DFT results

| Formula | System | Method | Remark | Result |
|---|---|---|---|---|
| mono-H-terminated Si(111), one H per top-layer Si | etch step (*Si)3SiH + HCl(g) → (*Si)3SiCl + H2(g) (HCl replacing H), 1.15 nm² cell | r2SCAN+rVV10 | - | interatomic Si-Cl distance in the activated complex (bond made by the reaction) 2.68 Å; H-H distance at the transition state (a bond that the reaction forms) 0.88 Å; chlorine-hydrogen distance in the transition-state geometry, for the bond that breaks 1.74 Å; silicon-hydrogen distance in the transition-state geometry, for the bond that breaks 1.76 Å; lower bound on the magnitude of the transition-state imaginary frequency 720 1/cm |
| Ta(NH₃)F₃(ads) → Ta(NH₂)F₃(ads) + H(ads) on ε-TaN(101̄1) (N termination) | - | RPBE//rev-vdW-DF2 | - | E_a from the adsorbed reactant 0.87 eV |
| HfO2/SiO2 on Si0.5Ge0.5(001) strained to Si | Si atom (bonded to 3 Si at 2.33 to 2.39 Å and 1 Ge at 2.40 Å; 1.7 Å into the Si0.5Ge0.5 from the Si0.5Ge0.5/SiO2 interface at the channel's lower face) in a stack | hybrid DFT (HSE06) | one small model of the interface; the alloy is an ordered stand-in | silicon partial atomic charge (IAO scheme, ground state) -0.10 e |
| substrate-free ultrathin film of anatase-type TiO₂ (parent space group I41/amd, (110) orientation, 4 cation layers) | bare | r2SCAN+rVV10 | the same calculation in HSE06 missed its lab check; the k-mesh can miss a band edge | ionization energy from the bulk VBM averaged over both surfaces 7.11 eV |
| a free-standing (10-10) film of 6 cation layers cut from wurtzite (P63mc) AlN | at +2% biaxial strain, bare | r2SCAN+rVV10 | not checked against measurements | cation Bader charge averaged over cation layer 1 on both sides (layer 1 = outermost) 2.39 e; cation Bader charge averaged over cation layer 2 on both sides (layer 1 = outermost) 2.41 e; cation Bader charge averaged over cation layer 3 on both sides (layer 1 = outermost) 2.41 e |
| BPSG with an atomic ratio B:P:Si = 3:2:14 (modeled as Si₂₈B₆P₄O₇₅) | reaction B-O + HF → B-F + H-O of one molecule with one B-O bond, at one 1.36 Å bond picked for a low transition state, with the attacked B bonded to 3 O, and the leaving O to 1 B and 1 Si at an angle of 139° to the bond | rev-vdW-DF2 on r2SCAN+rVV10 geometries | not checked against measurements; the glass is a bond-switching model | ΔE(free molecule + empty glass → pre-reaction complex) -0.35 eV |
| bond scission in CH₃NC* to give CH₃N* and C* on the C49-TiSi₂(021) slab terminated by Si atoms (bulk cell with a < c < b) | - | harmonic transition-state theory on RPBE//rev-vdW-DF2 | - | log10(k_1/s⁻¹), forward step, T = 200 °C 4.9; log10(k_1/s⁻¹), forward step, T = 300 °C 6.4; log10(k_1/s⁻¹), forward step, T = 400 °C 7.4; log10 of the reverse rate constant in s⁻¹ at 300 °C, per site at unit coverages -3.3 |
| overall reaction Ru(CH₂CHCHCH₂)(CO)₃(g) + 11 H₂O(g) → Ru(s) + 7 CO₂(g) + 14 H₂(g) | - | RPBE//rev-vdW-DF2 | this method missed its lab check, putting depositions too far uphill | ΔE_el for the reaction 3.35 eV; free energy of reaction, ΔG_r, at 200 °C and a partial pressure of 1 bar for each gas -3.46 eV; free energy of reaction, ΔG_r, at 300 °C and a partial pressure of 1 bar for each gas -4.37 eV; free energy of reaction, ΔG_r, at 400 °C and a partial pressure of 1 bar for each gas -5.31 eV |
| an isolated pair of neutral Li and W atoms | lowest electronic state found | scalar-relativistic r2SCAN | - | energy of the highest occupied orbital at an internuclear distance of 0.9 Å -4.62 eV; energy of the highest occupied orbital at an internuclear distance of 1 Å -4.67 eV; energy of the highest occupied orbital at an internuclear distance of 1.1 Å -4.73 eV; energy of the highest occupied orbital at an internuclear distance of 1.2 Å -4.80 eV; energy of the highest occupied orbital at an internuclear distance of 1.3 Å -4.87 eV; energy of the highest occupied orbital at an internuclear distance of 1.4 Å -4.91 eV |
| atomic N adsorbed on amorphous SiO2 with 4.1 Si-CH3 per nm² | coverage 0.69 per nm², reacted: CH3N (with CH3 from the surface, on Si) | HSE06-D3//r2SCAN+rVV10 | not checked against measurements; one small patch, and a learned potential made the glass; other products may be lower | adsorption energy of the reacted state relative to the gas-phase molecule (negative if exothermic) -3.69 eV |
| bare Mo(110) | reaction ZnEt2 → ZnC2H5* + C2H5* (ZnEt2 = diethylzinc), 1.12 nm² cell | RPBE//r2SCAN+rVV10 | r2SCAN+rVV10 missed its lab check on barriers; from a constrained structure, not a true saddle | E_a from the adsorbed state 0.90 eV; apparent barrier (transition state vs. separated reactants) 0.52 eV |
| wurtzite AlN with B on 16.7% of the cation sites | (0001) film at -1% biaxial strain, one quasi-random Al40B8N48 cell | r2SCAN+rVV10 | - | average Z*_Born(Al) for directions perpendicular to c 2.54 e; average cc component of the Born effective charge tensor of Al 2.70 e; average Z*_Born(B) for directions perpendicular to c 2.29 e; average cc component of the Born effective charge tensor of B 2.35 e; average Z*_Born(N) for directions perpendicular to c -2.50 e; average cc component of the Born effective charge tensor of N -2.64 e |